First-principles data

harmonic transition-state theory on RPBE//rev-vdW-DF2 predicts that the reaction AlH2(hfac)* → AlH(hfac)* + H* on Rh(111) (hfac: hexafluoroacetylacetonate) (remark: the barrier may be too low, as DFT didn't follow the whole path) has a log10 of the forward rate constant in s⁻¹ (200 °C) of 12.4, a log10 of the forward rate constant in s⁻¹ (300 °C) of 12.5, a log10 of the forward rate constant in s⁻¹ (400 °C) of 12.6, a log10 of the backward rate constant in s⁻¹ (300 °C, per site at unit coverages) of 5.8 and a log10 of the reaction probability per collision from the gas (300 °C) of -0.4.
harmonic transition-state theory on r²SCAN+rVV10//rev-vdW-DF2 predicts that the reaction cyclo[CH2CH2CHCHCH]* → CpH* + H* on Si/Ti-terminated C54-TiSi2(131) (axes a < b < c) (remark: the same calculation in rev-vdW-DF2 missed its lab check on barriers) has a log10 of the forward rate constant in s⁻¹ (200 °C) of 9.0, a log10 of the forward rate constant in s⁻¹ (300 °C) of 9.7, a log10 of the forward rate constant in s⁻¹ (400 °C) of 10.2 and a log10 of the backward rate constant in s⁻¹ (300 °C, per site at unit coverages) of 10.4.
harmonic transition-state theory on RPBE//rev-vdW-DF2 predicts that Ni(CH$_{2}$CHCH$_{2}$)* + H* → Ni* + CH$_{3}$CHCH$_{2}$* over the Al/Ni-terminated NiAl (110) surface (remark: the saddle is only one stage's, and another may be higher; DFT didn't follow the whole path) has a log10 of the forward rate constant in s⁻¹ (200 °C, per site at unit coverages) of -2.5, a log10 of the forward rate constant in s⁻¹ (300 °C, per site at unit coverages) of 0.0, a log10 of the forward rate constant in s⁻¹ (400 °C, per site at unit coverages) of 1.8 and a log10 of the backward rate constant in s⁻¹ (300 °C, per site at unit coverages) of 7.5.
harmonic transition-state theory on RPBE//rev-vdW-DF2 gives the reaction Ti(cyclo[CCHCHCHCH])* → Ti* + cyclo[CCHCHCHCH]* on Si-terminated TiSi(210) (axes b < c < a) a log10 of the forward rate constant in s⁻¹ (200 °C) of -6.2, a log10 of the forward rate constant in s⁻¹ (300 °C) of -3.0, a log10 of the forward rate constant in s⁻¹ (400 °C) of -0.6 and a log10 of the backward rate constant in s⁻¹ (300 °C, per site at unit coverages) of 9.1.
harmonic transition-state theory on optB88-vdW//rev-vdW-DF2 predicts that the reaction Hf(HN(CH3)2)(N(CH3)2)N* → Hf(N(CH3)2)N* + HN(CH3)2* on Hf/N-terminated HfN(100) (remark: the same calculation in rev-vdW-DF2 missed its lab check on barriers; the program warned about an electronic state) has a log10 of the forward rate constant in s⁻¹ (200 °C) of 5.1, a log10 of the forward rate constant in s⁻¹ (300 °C) of 6.3, a log10 of the forward rate constant in s⁻¹ (400 °C) of 7.1 and a log10 of the backward rate constant in s⁻¹ (300 °C, per site at unit coverages) of 8.6.
harmonic transition-state theory on rev-vdW-DF2 gives the reaction of adsorbed NH$_{3}$ with adsorbed Cl to form adsorbed NH$_{2}$ and adsorbed HCl on the Al-terminated (110) facet of Al$_{3}$Ti (remark: this method missed its lab check on barriers; a lower minimum lies just before the saddle) a log10 of the forward rate constant in s⁻¹ (200 °C, per site at unit coverages) of -1.2, a log10 of the forward rate constant in s⁻¹ (300 °C, per site at unit coverages) of 1.0 and a log10 of the forward rate constant in s⁻¹ (400 °C, per site at unit coverages) of 2.7.
harmonic transition-state theory on RPBE//rev-vdW-DF2 gives the elementary step cyclo[C(CH$_{2}$CH$_{3}$)(SiCl)CHCHCHCH]* → C5H4Et* + SiCl* on the silicon-terminated CoSi$_{2}$(111) surface a log10 of the forward rate constant in s⁻¹ (200 °C) of 7.3, a log10 of the forward rate constant in s⁻¹ (300 °C) of 8.6, a log10 of the forward rate constant in s⁻¹ (400 °C) of 9.5 and a log10 of the backward rate constant in s⁻¹ (300 °C, per site at unit coverages) of 3.1.
harmonic transition-state theory on RPBE//rev-vdW-DF2 gives the reaction SiHN(C(CH3)(NCH3))(CH3)* → Me-amd* + SiH* on Ru/Si-terminated CsCl-type RuSi(110) (Me-amd: N,N'-dimethylacetamidinate) a log10 of the forward rate constant in s⁻¹ (200 °C) of 5.7, a log10 of the forward rate constant in s⁻¹ (300 °C) of 6.9, a log10 of the forward rate constant in s⁻¹ (400 °C) of 7.7 and a log10 of the backward rate constant in s⁻¹ (300 °C, per site at unit coverages) of 10.3.